Simulation summary

* tetragonal Ho5Au2Bi in I4/mcm: DFT-r2SCAN imaginary part of the interband dielectric function at 3 eV 8.8, imaginary part of the interband dielectric function at 5 eV 7.3